DFT results

| Compound | Symmetry | System | Functional | Remark | Result |
|---|---|---|---|---|---|
| In<sub>3</sub>Se<sub>2</sub>S | #71 | - | MS-B86bl | - | average DOS within approximately ±0.2 eV of the Fermi level 0.420 states/eV per atom |
| Ru4RhNi | P3m1 | at 5 GPa | BEEF-vdW | - | average DOS within approximately ±0.2 eV of the Fermi level 1.096 states/eV per atom |
| Ti4RuAu | P4/mmm | - | MS-PBEl | - | average DOS within approximately ±0.2 eV of the Fermi level 0.589 states/eV per atom |
| V<sub>5</sub>Ta<sub>3</sub> | #123 | - | r2SCAN | - | average DOS within approximately ±0.2 eV of the Fermi level 1.544 states/eV per atom |
| Ag3In2 | C2/m | - | HSE12s | - | average DOS within approximately ±0.2 eV of the Fermi level 0.243 states/eV per atom |
| CaFeCoC<sub>2</sub> | #119 | - | PBEsol | - | average DOS within approximately ±0.2 eV of the Fermi level 0.416 states/eV per atom; polycrystalline shear modulus in the Voigt-Reuss-Hill approximation 84.37 GPa; isotropic Young's modulus in the Voigt–Reuss–Hill (VRH) scheme 211.2 GPa; elastic tensor component C<sub>11</sub> 357.0 GPa; elastic tensor component C<sub>12</sub> 116.6 GPa; elastic tensor component C<sub>13</sub> 57.64 GPa |
| FePd<sub>3</sub>B<sub>4</sub> | #25 | - | PBEsol | - | average DOS within approximately ±0.2 eV of the Fermi level 0.402 states/eV per atom; spin polarisation of the electronic states near the Fermi level -34.02 %; largest on-site spin moment 1.250 Bohr magnetons; magnetocrystalline anisotropy energy (positive for an easy axis) -0.019 meV per atom; magneto-crystalline anisotropy energy (MAE) per volume (positive values favour an easy axis) -0.325 MJ/m³; μ<sub>orb</sub> of the most magnetic element 0.016 Bohr magnetons |
| Y<sub>2</sub>Pt<sub>2</sub>In | #127 | (001) in-plane biaxial strain of -1.5% | PBEsol | doubtful | average DOS within approximately ±0.2 eV of the Fermi level 0.611 states/eV per atom; strain energy 4.572 meV per atom |
| MoRhCu4 | F-43m | - | HSE06 | - | average DOS within approximately ±0.2 eV of the Fermi level 0.529 states/eV per atom |
| CoCuAg | #107 | at 8 gigapascals | LDA | - | average DOS within approximately ±0.2 eV of the Fermi level 1.057 states/eV per atom; Fermi velocity averaged over the Fermi surface 2.924 10⁵ m/s; spin polarisation of the electronic states near the Fermi level -72.22 %; largest on-site spin moment 1.544 Bohr magnetons |
| eta-AuSn4 | Ccce | +2% uniaxial strain along [010] | mBEEF | - | average DOS within approximately ±0.2 eV of the Fermi level 0.425 states/eV per atom |
| W<sub>4</sub>C<sub>3</sub> | #166 | keeping the V<sub>4</sub>C<sub>3</sub> lattice | PBEsol | - | average DOS within approximately ±0.2 eV of the Fermi level 0.399 states/eV per atom; polycrystalline shear modulus in the Voigt-Reuss-Hill approximation 251.7 GPa; isotropic Young's modulus in the Voigt–Reuss–Hill (VRH) scheme 672.4 GPa; elastic tensor component C<sub>11</sub> 996.2 GPa; elastic tensor component C<sub>12</sub> 439.9 GPa; elastic tensor component C<sub>13</sub> 582.6 GPa |
| PbTi<sub>2</sub>NbO<sub>6</sub> | #225 | at 8 gigapascals | WC | doubtful: a missing or small moment may come from starting with too little spin, or none | average DOS within approximately ±0.2 eV of the Fermi level 0.637 states/eV per atom; largest on-site spin moment 0.000 Bohr magnetons |
| TiCr<sub>2</sub>B<sub>4</sub> | #71 | - | PBEsol | doubtful: the average over energy may be far from the value at the Fermi level itself, and can even change the other way | average DOS within approximately ±0.2 eV of the Fermi level 0.569 states/eV per atom |
| SnPo | F-43m | - | LDA (VWN) | - | average DOS within approximately ±0.2 eV of the Fermi level 0.326 states/eV per atom; Fermi velocity averaged over the Fermi surface 4.131 10⁵ m/s |
| MnNiAl<sub>2</sub> | #123 | - | HSE06 | - | average DOS within approximately ±0.2 eV of the Fermi level 0.276 states/eV per atom; spin polarisation of the electronic states near the Fermi level -19.42 %; largest on-site spin moment 3.826 Bohr magnetons |
| CoFeAl | #107 | - | revTPSS | - | average DOS within approximately ±0.2 eV of the Fermi level 0.625 states/eV per atom; Fermi velocity averaged over the Fermi surface 3.650 10⁵ m/s; spin polarisation of the electronic states near the Fermi level -30.57 %; largest on-site spin moment 2.264 Bohr magnetons |
| HfMoNb | #129 | - | HSE06 | - | average DOS within approximately ±0.2 eV of the Fermi level 0.838 states/eV per atom |
| NbNi<sub>2</sub>Fe | #123 | - | rVV10 | - | average DOS within approximately ±0.2 eV of the Fermi level 1.066 states/eV per atom; Fermi velocity averaged over the Fermi surface 2.420 10⁵ m/s; spin polarisation of the electronic states near the Fermi level -52.54 %; largest on-site spin moment 2.347 Bohr magnetons; magnetocrystalline anisotropy energy (positive for an easy axis) -0.070 meV per atom; magneto-crystalline anisotropy energy (MAE) per volume (positive values favour an easy axis) -0.848 MJ/m³ |
| Mo<sub>2</sub>PtS<sub>6</sub> | #164 | - | HSE06 | - | average DOS within approximately ±0.2 eV of the Fermi level 0.148 states/eV per atom |
| RbLiAuBr<sub>4</sub> | #47 | - | PBEsol | - | average DOS within approximately ±0.2 eV of the Fermi level 0.219 states/eV per atom |
| L21 Ni<sub>2</sub>VAl | - | - | PBEsol | - | average DOS within approximately ±0.2 eV of the Fermi level 0.963 states/eV per atom; Fermi velocity averaged over the Fermi surface 2.316 10⁵ m/s |
| ScZr<sub>4</sub>TiSi<sub>4</sub> | #83 | - | HSE06 | - | average DOS within approximately ±0.2 eV of the Fermi level 0.643 states/eV per atom; polycrystalline shear modulus in the Voigt-Reuss-Hill approximation 76.63 GPa; isotropic Young's modulus in the Voigt–Reuss–Hill (VRH) scheme 194.3 GPa; elastic tensor component C<sub>11</sub> 228.0 GPa; elastic tensor component C<sub>12</sub> 111.4 GPa; elastic tensor component C<sub>13</sub> 87.95 GPa |
| PtCoNi | P3m1 | - | r2SCAN | - | average DOS within approximately ±0.2 eV of the Fermi level 0.981 states/eV per atom; spin polarisation of the electronic states near the Fermi level -66.08 %; polycrystalline shear modulus in the Voigt-Reuss-Hill approximation 70.55 GPa; isotropic Young's modulus in the Voigt–Reuss–Hill (VRH) scheme 191.9 GPa; elastic tensor component C<sub>11</sub> 393.0 GPa; elastic tensor component C<sub>12</sub> 191.7 GPa |
| Zr<sub>4</sub>AlCdC<sub>2</sub> | #187 | - | WC | - | average DOS within approximately ±0.2 eV of the Fermi level 0.593 states/eV per atom |
| Mn<sub>2</sub>TaS<sub>4</sub> | #12 | - | r2SCAN | doubtful: it relaxed to a cell whose proportions differ from the given one's by over 8% | average DOS within approximately ±0.2 eV of the Fermi level 0.218 states/eV per atom; spin polarisation of the electronic states near the Fermi level -24.76 %; largest on-site spin moment 4.256 Bohr magnetons |
| LiHf<sub>2</sub>Cl<sub>6</sub> | #162 | at 2 gigapascals | AM05 | - | average DOS within approximately ±0.2 eV of the Fermi level 0.751 states/eV per atom |
| Ga<sub>5</sub>Bi<sub>2</sub>AsSb<sub>2</sub> | #119 | - | MS1 | - | average DOS within approximately ±0.2 eV of the Fermi level 0.032 states/eV per atom |
| HgHF | #129 | - | GAM | - | average DOS within approximately ±0.2 eV of the Fermi level 0.194 states/eV per atom |
| NbPbAs | P4/nmm | - | r2SCAN | - | average DOS within approximately ±0.2 eV of the Fermi level 0.469 states/eV per atom |
| TiPt<sub>2</sub>Al | #225 | - | HSE12s | - | average DOS within approximately ±0.2 eV of the Fermi level 0.586 states/eV per atom; Fermi velocity averaged over the Fermi surface 5.366 10⁵ m/s |
| CaCrCl<sub>6</sub> | #148 | - | r2SCAN | - | average DOS within approximately ±0.2 eV of the Fermi level 0.544 states/eV per atom; spin polarisation of the electronic states near the Fermi level 98.48 %; polycrystalline shear modulus in the Voigt-Reuss-Hill approximation 13.11 GPa; isotropic Young's modulus in the Voigt–Reuss–Hill (VRH) scheme 33.78 GPa; elastic tensor component C<sub>11</sub> 43.84 GPa; elastic tensor component C<sub>12</sub> 14.51 GPa |